Compound; Symmetry; Functional; Cell volume per atom [Å³/atom]
CaB₂C₆; P6/mmm; r²SCAN+rVV10; 11.4
Ag₂InAlSe₄; I4̄; DFT (r2SCAN); 26.3